Simulation summary

Crystal	Space group	Functional	ΔE_f [eV atom⁻¹]
CuOsZr3	Cmcm	r²SCAN	-0.31
SnRh2La2	Immm	r²SCAN	-0.85
AuRh2Hf	P4/mmm	r²SCAN	-0.75
In7Rh2Mg3	C2/c	r²SCAN	-0.33
Ga6CuPd5	Cmmm	r²SCAN	-0.47
Y3Cu2Ga9	Immm	r²SCAN	-0.54
AlCoSc	Pnma	r²SCAN	-0.42
SnUS3	Pnma	r2SCAN+rVV10	-1.22
Sn6Ni4La11	C2/m	r²SCAN	-0.71
Ni8BP2	C2/m	r²SCAN	-0.34
PuFeSrO6	P-31c	r2SCAN+U	-2.37
Fe2TlLiI8	C2/m	r2SCAN+U+rVV10	-0.49
PaLiRbCl6	P-31c	r2SCAN+rVV10	-2.27
Pu2ScCs3Se6	C2/m	r2SCAN+rVV10	-1.83
USr2BaO6	Pc	r²SCAN	-3.34
InTbSr2S5	Cmc21	r²SCAN	-1.99
ZnLa2Sr	P4mm	r²SCAN	-0.10
TlNaFr2Cl6	Fm-3m	r2SCAN+rVV10	-1.81
Al5CuLa	P4/mmm	r²SCAN	-0.22
ZnNiSr	P-6m2	r²SCAN	-0.12
Nb4Ta5Ti	C2/m	r²SCAN	0.02
Y3Pd12Ga	P4/mmm	r²SCAN	-0.77
LaIrAuSn2	P4/nmm	r²SCAN	-0.72
Bi2Pd7	P42/mnm	r²SCAN	-0.22
UTlKI6	P-31c	r2SCAN+U	-1.16
(NH4)2CrCl5·H2O	Pnma	r2SCAN+U+rVV10	-0.93
ThRb6F12	R-3	r²SCAN	-2.98
WLuO4Cl	C2/m	r²SCAN	-2.79
GaNi4La2Si	P-3m1	r²SCAN	-0.56
ZrPd5As	P4/mmm	r²SCAN	-0.66
FeLa4Si	P-1	r²SCAN	-0.20
AlNbB	Cmcm	r²SCAN	-0.58